Q: What does hybrid DFT (HSE06) give for neutral magnesium on the niobium site (MgNb) (site 1 of 2) in magnesium zirconium niobium oxide (MgZrNb$_2$O$_8$) (#5) (periodic cell with 24 atoms)?
A: The calculated largest gap near E$_F$ is 2.236 eV, the calculated HOMO-LUMO gap is 0.088 eV, the total magnetization of the cell is 3 μ_B and the maximum atom-resolved spin moment is 0.742 μ_B.